At the r2SCAN meta-GGA level, Ba5Bi2O10 (space group Cc) shows a refractive index for light polarized at θ = 83° from z and φ = 180° from x of 1.981, a nb of 2.001 and a refractive index for light polarized at θ = 7° from z and φ = 0° from x of 2.091.
At the r2SCAN meta-GGA level, HPC-Bi2O3 shows a no of 2.671 and an index of refraction for c-polarized light of 2.650. Experimentally, Bi2O3 (monoclinic, P21/c) has a refractive index of 2.45 (at 589 nm, only one index listed). Experimentally, Bi2O3 (α (bismite), P21/c) has a refractive index of 2.42 (at 589 nm).
At the r2SCAN meta-GGA level, BiGeF5 (space group P1) shows a refractive index for light polarized at θ = 77° from z and φ = −177° from x of 1.693, a refractive index for light polarized at θ = 16° from z and φ = −34° from x of 1.707 and a refractive index for light polarized at θ = 81° from z and φ = 90° from x of 1.733.
At the r²SCAN and r²SCAN+rVV10 level, Ba2YInSe5 (space group Cmc21) shows a n (E ∥ a) of 2.520, a nb of 2.429 and an index of refraction for c-polarized light of 2.459.
At the r2SCAN meta-GGA level, monoclinic BaMo2TeO9 shows a refractive index for light polarized at θ = 21° from z and φ = 180° from x of 2.008, a refractive index for light polarized at θ = 69° from z and φ = 0° from x of 2.097 and a nb of 2.140.
According to r²SCAN and r²SCAN+rVV10, ordered Hg0.2Cd0.8S (space group R3m) has a no of 2.504 and an index of refraction for c-polarized light of 2.455.
According to r2SCAN meta-GGA, KHTeOF4 (space group P2_1) has a refractive index for light polarized at θ = 25° from z and φ = 180° from x of 1.460, a nb of 1.511 and a refractive index for light polarized at θ = 65° from z and φ = 0° from x of 1.522.
At the r2SCAN meta-GGA level, Al2TiO5 (space group Cmc21) shows a n (E ∥ a) of 1.994, a nb of 1.983 and an index of refraction for c-polarized light of 1.911. In experiments on Al2TiO5 (Cmcm), the refractive index is 2.06 (at 589 nm, greatest principal value). In experiments on Al2TiO5 (orthorhombic, Cmcm), the refractive index is 1.98 (at 589 nm, least principal value).
At the r²SCAN and r²SCAN+rVV10 level, In2TeSe2 (space group I4_1md) shows a no of 2.467 and an index of refraction for c-polarized light of 2.387.
According to r2SCAN meta-GGA, wurtzite-derived Mg2SbN3 has a n (E ∥ a) of 2.196, a nb of 2.202 and an index of refraction for c-polarized light of 2.300.
At the r2SCAN meta-GGA level, ZrSnSe4 (space group Imm2) shows a n (E ∥ a) of 3.205, a nb of 3.399 and an index of refraction for c-polarized light of 2.717.
At the r²SCAN and r²SCAN+rVV10 level, MgInGaSe4 (space group I-4) shows a no of 2.390 and an index of refraction for c-polarized light of 2.441.